Within one-shot HSE06 on r²SCAN+rVV10 orbitals and geometries, a slab model of the monoclinic ZrO2 (010) surface (P21/c, free-standing, 6 cation layers) (2 O replaced by NH on each surface per 27 Å² cell) (remark: not checked against measurements) is found to have a surface energy (mean of both faces, relative to the crystal and free NH3 and H2O at 0 K) of 2.51 J/m2, an energy relative to the bulk monoclinic (P21/c) phase and free NH3 and H2O at 0 K of 700.4 meV per cation and an energy change from the bare film (per O replaced by NH, taking up NH3 and giving off H2O, negative if favorable) of 1.018 eV.

a free-standing (101) film of 4 cation layers cut from anatase (I41/amd) TiO2 (2×1 cell, with 4 HF taken up on each face per 39 Å² cell) was studied in PBEsol on r²SCAN+rVV10 geometries (remark: not checked against measurements), where its surface energy (mean of both faces, relative to the crystal and free HF at 0 K) equals -1.12 J/m2 and its energy change from the bare film (per HF taken up, negative if favorable) equals -1.028 eV.

a freestanding HfO2 membrane with (100) faces and 6 cation layers, derived from the antipolar orthorhombic Pbca polymorph (clean (1×2) slab, indexed to a 10.0 Å × 5.2 Å × 5.0 Å cell) was studied in one-shot HSE06 on r²SCAN+rVV10 orbitals and geometries (remark: not checked against measurements), where its surface energy (mean of both faces) equals 1.93 J/m2, its energy relative to the bulk monoclinic (P21/c) phase equals 585.2 meV per cation and its energy of the crystal that it was cut from relative to the bulk monoclinic (P21/c) phase equals 56.9 meV per cation.

The (3 3 5) surface plane of aluminum (Al) in Fm-3m, No. 225 (off-cut from (111), not reconstructed) was studied in RPBE on rescaled PBEsol geometries (remark: not checked against measurements), where its surface energy equals 0.86 J/m2. When Al (fcc, Fm-3m) is measured, the mean surface energy is 1.14 J/m².

Within RPBE//rev-vdW-DF2, the (1 1 1) surface plane of titanium monosilicide (TiSi) in Pnma, No. 62 (outer planes as cut: Si/Ti/Si/Ti at depths of 0.0/0.6/0.8/1.0 Å, axes: 6.5 × 3.6 × 5.0 Å) (remark: not checked against measurements) is found to have a surface energy of 1.69 J/m2.

a free-standing (100) film of 6 cation layers cut from monoclinic (P21/c) Hf0.5Zr0.5O2 (Hf and Zr in alternate planes, with 2 HCl taken up on each face per 27 Å² cell) was studied in r²SCAN+rVV10 (remark: not checked against measurements), where its surface energy (mean of both faces, relative to the crystal and free HCl at 0 K) equals -0.20 J/m2, its energy relative to the bulk monoclinic (P21/c) phase and free HCl at 0 K equals -57.4 meV per cation and its energy change from the bare film (per HCl taken up, negative if favorable) equals -1.940 eV.

Within r²SCAN on r²SCAN+rVV10 geometries, a free-standing β-Ga2O3 (010) slab (C2/m phase) with 10 cation layers (Miller indices referred to a 12.2 × 3.0 × 5.8 Å cell, 3 HCl adsorbed per 69 Å² surface cell on each side) (remark: not checked against measurements) is found to have a surface energy (mean of both faces, relative to the crystal and free HCl at 0 K) of 0.15 J/m2, an energy relative to the bulk β (C2/m) phase and free HCl at 0 K of 32.9 meV per cation and an energy change from the bare film (per HCl taken up, negative if favorable) of -1.978 eV.

The (0001) surface plane of ruthenium metal (Ru) in P63/mmc, No. 194 was studied in optB88-vdW//rev-vdW-DF2 (remark: not checked against measurements), where its surface energy equals 2.81 J/m2.

a free-standing α-Al2O3(01-12) slab (corundum, R-3c) with 8 cation layers (Miller indices referred to a 4.8 × 4.8 × 13.0 Å cell, 3 H2O adsorbed per 24 Å² surface cell on each side) was studied in one-shot HSE06 on r²SCAN+rVV10 orbitals and geometries (remark: the same calculation in r2SCAN+rVV10 missed its lab check), where its surface energy (mean of both faces, relative to the crystal and free H2O at 0 K) equals -0.41 J/m2 and its energy change from the bare film (per H2O taken up, negative if favorable) equals -1.121 eV.

a free-standing (10-10) film of 4 cation layers cut from wurtzite (P63mc) GaN (bare) was studied in r²SCAN on r²SCAN+rVV10 geometries (remark: not checked against measurements), where its surface energy (mean of both faces) equals 1.87 J/m2, its energy relative to the bulk wurtzite (P63mc) phase equals 482.0 meV per cation and its magnitude of the difference between its faces' vacuum levels equals 0.00 eV.

Within LDA on rescaled PBEsol geometries, the (5 5 7) surface plane of platinum (Pt) in Fm-3m, No. 225 (off-cut from (111), not reconstructed) (remark: not checked against measurements) is found to have a surface energy of 2.13 J/m2. Experiment gives Pt (Fm-3m) a mean surface energy of 2.28 J/m² (polycrystal).

the (10-12) WAl5 surface in P6322, No. 182 (outer planes as cut: Al2/Al2/AlW/Al2 at depths of 0.0/0.5/1.0/1.5 Å) was studied in optB88-vdW//rev-vdW-DF2 (remark: not checked against measurements), where its surface energy (at mid-range chemical potentials) equals 1.55 J/m2.

Within rev-vdW-DF2, the (001) surface of TiSi2 in Fddd (axes: 4.8 × 8.3 × 8.5 Å) (remark: not checked against measurements) is found to have a surface energy of 2.13 J/m2.

free-standing rs-MgO(110) (bulk space group Fm-3m, thickness of 10 cation layers) (pristine surfaces, 2D lattice optimized, areas of the initial as-cut cell) was studied in r²SCAN on r²SCAN+rVV10 geometries (remark: not checked against measurements), where its surface energy (mean of both faces) equals 2.35 J/m2, its energy relative to the bulk rock salt (Fm-3m) phase equals 362.8 meV per cation and its magnitude of the difference between its faces' vacuum levels equals 0.00 eV.

Within r²SCAN+rVV10//rev-vdW-DF2, the (111) surface of Ni2Si in Pnma (outer planes as cut: Si/Ni2/Si/Si at depths of 0.0/0.2/0.4/0.6 Å, axes: 5.0 × 3.7 × 7.0 Å) (remark: not checked against measurements) is found to have a surface energy (at mid-range chemical potentials) of 2.60 J/m2.

Within RPBE//rev-vdW-DF2, the (112) surface of CuAl2 in I4/mcm (outer planes as cut: Al/Al/Al2Cu2/Al at depths of 0.0/0.8/1.4/2.1 Å, axes: 6.0 × 6.0 × 4.9 Å) (remark: not checked against measurements) is found to have a surface energy (at mid-range chemical potentials) of 0.94 J/m2.